According to PBEsol, the (101) facet of Zr5MoRh4 (P4/mmm) (12.9 Å film) has a calculated E_g of 0.00 eV.

According to HSE12, an iridium-for-tantalum substitution (Ir_Ta) in B1 TaC (1 in 16) has an average DOS within approximately ±0.4 eV of the Fermi level of 0.236 states/eV per atom.

According to PBEsol, the (111) facet of CoPt3 (Pm-3m) (6.6 Å film) has a total magnetic moment per atom of 0.77 μ_B/atom.

At the r2SCAN level, neutral hydrogen in an interstitial position (H_i) in YScNb2Ge2 (P4mm) (24-atom cell) shows a largest host-atom relaxation distance of 0.119 Å.

According to r2SCAN, an antimony-for-tin substitution (Sb_Sn) in stannite MgCu2SnSe4 (1 in 4) has a unit-cell edge length a of 5.807 Å, a cell length c of 11.47 Å, an average bond length at the dopant site (4 nearest neighbors) of 2.682 Å and a change in cell volume per atom of 0.712 %.

At the PBEsol level, Cd substituting for Mg in MgPd4In3 (I4/mmm) (1 in 4) shows a substitution energy E_sub of 0.72 eV.

According to PBEsol, a copper-for-molybdenum substitution (Cu_Mo) (site 1 of 2) in beta-MgMoO4 (1 in 4) has an energy at which optical absorption first reaches 10 per micrometre of 1.480 eV, a reflectance (589 nm) of 15.81 %, a n at 589 nm of 2.206, a 589 nm extinction coefficient of 0.450, a n at 193 nm of 1.977 and a 193 nm extinction coefficient of 0.840.

According to AM05, a tellurium-for-sulfur substitution (Te_S) in Pd3Sn2S2 (I2_13) (1 in 8) has an average DOS within approximately ±0.4 eV of the Fermi level of 0.341 states/eV per atom.

At the OFR2 level, a tin-for-zinc substitution (Sn_Zn) (8-fold site) in BaMg6Zn4 (P-6m2) (1 in 12) shows an average DOS within approximately ±0.4 eV of the Fermi level of 0.386 states/eV per atom.

According to r2SCAN, the (100) facet of MgY2Ga2 (P4/mbm) (14.6 Å film) has a surface energy σ of 1.42 J/m2.

According to HSE06, the (100) facet of FePt2Ga (I4/mmm) (3.9 Å film) (remark: doubtful: it includes the strain energy of another functional's geometry) has a surface energy σ of 1.70 J/m2.

At the HSE06 level, a neutral tellurium vacancy defect (Vac_Te) (site 2 of 3) in ordered CdS0.5Te0.5 (P3m1) (36-atom cell) shows a calculated width of the largest electronic gap close to E_F of 1.001 eV and a calculated E_gap (HOMO-LUMO) of 1.001 eV.